DFT results

Within hybrid DFT (HSE06), ordered CdS₀.₂₅Se₀.₅Te₀.₂₅ (R3m, No. 160) is found to have an effective mass of electrons of 0.12 mₑ.

Within rigid-ion Morse (force field), lithium niobate-type magnesium titanium trioxide (uniaxial strain ε = -1% along [11-20]) is found to have an energy relative to the unstrained structure of 0.899 meV/atom and a tension-positive uniaxial stress of -2.784 GPa.

Within DFT-PBEsol, LaPtNiSn (R3m, No. 160) is found to have an electronic density of states near the Fermi level (within about 0.2 eV) of 0.608 states/eV per atom, an average vF of 4.577 10⁵ m/s, a Hill-averaged shear modulus GH of 32.74 GPa, an E_VRH of 87.98 GPa, a C11 of 165.3 GPa and a C12 of 87.68 GPa.

ordered BeS₀.₂Te₀.₈ (R3m, No. 160) was studied in DFT-PBEsol, where its theoretical electronic band gap equals 1.54 eV.

Within r2SCAN+rVV10, LuNiCuZn (R3m, No. 160) is found to have a formation enthalpy of -0.30 eV per atom.

Within DFT (LDA), ordered Mn₃In₀.₅Ga₀.₅C (Fm-3m, No. 225) (uniaxial strain ε = +2% along [001]) is found to have a net spin moment of 1.29 μB/atom.

GaY₄N₅ (Imm2, No. 44) was studied in DFT (r2SCAN), where its V/N equals 16.7 Å³/atom.

La₂Rh₂Ag (P2/m, No. 10) (+1.2% isotropic strain within the (001) plane) was studied in DFT-PBEsol (remark: doubtful: it relaxed to a cell whose proportions differ from the given one's by over 8%), where its V/N equals 23.1 Å³/atom.